Simulation summary

According to r²SCAN, Y<sub>7</sub>CdGa<sub>16</sub> (space group P6/mmm, #191) has a calculated band gap of 0.00 eV.
At the HSE level, Ti<sub>8</sub>Sn<sub>15</sub>MoO<sub>48</sub> (space group Cmm2, #35) shows a calculated band gap of 1.63 eV.
At the r2SCAN+rVV10 level, HgIn<sub>2</sub>Se<sub>2</sub>S<sub>2</sub> (space group F-43m, #216) shows a calculated band gap of 0.29 eV.
At the r²SCAN level, Na2Tl5Ag3Mg2Hg2S14 (space group C222) shows a calculated band gap of 0.57 eV.
According to r²SCAN, VFe<sub>6</sub>Si<sub>6</sub> (space group Immm, #71) has a calculated band gap of 0.00 eV.
At the HSE level, CaPdAs (space group Pnma, #62) shows a calculated band gap of 0.00 eV.
At the r2SCAN+rVV10 level, calcium indium sulfide (space group Fddd, #70) shows a calculated band gap of 2.58 eV. When CaIn2S4 (Fd-3m) is measured, the optical gap is 2.03 eV (powder, direct, hydrothermal microspheres, UV-Vis DRS Tauc plot).
According to HSEsol, Cs<sub>23</sub>AlTh<sub>12</sub>Se<sub>36</sub> (space group Cm, #8) has a calculated band gap of 1.40 eV.
According to HSE, Pb<sub>2</sub>HfO<sub>4</sub> (space group P4<sub>2</sub>/mbc, #135) has a calculated band gap of 3.33 eV.
According to r²SCAN, KIrPtGeAs (space group Imm2, #44) has a calculated band gap of 0.00 eV.
According to an optimally tuned hybrid with spin-orbit coupling, Mg<sub>3</sub>ZnO<sub>4</sub> (space group C2/m, #12) has a calculated band gap of 5.91 eV.
At the HSE level, PbAl<sub>4</sub>O<sub>8</sub> (space group C2/m, #12) shows a calculated band gap of 3.78 eV.
According to evGW0, Ga<sub>2</sub>HfSe<sub>4</sub> (space group R3m, #160) has a calculated band gap of 1.63 eV.
At the HSE level, AgIn<sub>3</sub>Sb<sub>2</sub>Te<sub>2</sub> (space group P-4m2, #115) shows a calculated band gap of 0.45 eV.
According to DD-RSH-CAM with spin-orbit coupling, La<sub>3</sub>BiO<sub>4</sub>Se<sub>3</sub> (space group Amm2, #38) has a calculated band gap of 2.24 eV.
According to r²SCAN, HfNi<sub>4</sub>Cu (space group F-43m, #216) has a calculated band gap of 0.00 eV.
At the HSE level, Pb26BeS27 (space group I4/mmm) shows a calculated band gap of 0.91 eV.
According to DD-r2SCANH with spin-orbit coupling, barium hexafluorogermanate (space group R-3m, #166) has a calculated band gap of 12.22 eV.
At the HSE level, Ba<sub>3</sub>SnO<sub>4</sub> (space group Pmn2<sub>1</sub>, #31) shows a calculated band gap of 2.89 eV.
At the HSE level, Hf<sub>2</sub>ZrSe<sub>6</sub> (space group P-31m, #162) shows a calculated band gap of 1.14 eV.
According to r²SCAN, LiMnP3O9 (space group P212121) has a calculated band gap of 4.07 eV.
According to HSE, Cu<sub>2</sub>BeGeSe<sub>4</sub> (space group I-42m, #121) has a calculated band gap of 0.83 eV.
According to DD-r2SCANH with spin-orbit coupling, BaLuHO<sub>2</sub> (space group Imma, #74) has a calculated band gap of 4.99 eV.
At the HSE level, tin telluride (space group R-3, #148) shows a calculated band gap of 0.68 eV. When SnTe (rock salt) is measured, the band gap is 0.18 eV (300 K, direct).
According to r²SCAN, Re<sub>3</sub>B<sub>4</sub> (space group P6<sub>3</sub>/mmc, #194) has a calculated band gap of 0.00 eV.
At the r²SCAN level, Al<sub>5</sub>GeSe<sub>4</sub> (space group P31m, #157) shows a calculated band gap of 0.00 eV.
According to HSE06+D3, C12As4N12BrF31 (space group P1) has a calculated band gap of 4.84 eV.
At the r2SCANh level, Rb<sub>4</sub>La<sub>4</sub>Ta<sub>6</sub>ReSbO<sub>28</sub> (space group P1, #1) shows a calculated band gap of 1.18 eV.
At the r²SCAN level, Cu3Au-type PdCu<sub>3</sub> shows a calculated band gap of 0.00 eV. Measurements on PdCu3 (Fm-3m) find a band gap of 0 eV (a metal, no gap).
At the HSE level, CsMgBeClF<sub>4</sub> (space group R3m, #160) shows a calculated band gap of 7.00 eV.
According to evGW0, YVO4 (space group I41/amd) has a calculated band gap of 5.70 eV. In the lab, it shows an optical gap of 4.0 eV (approximate absorption edge).
According to LDA, ErNiAl<sub>4</sub>Ge<sub>2</sub> (space group R-3m, #166) (remark: 4f levels left out) has a calculated band gap of 0.00 eV.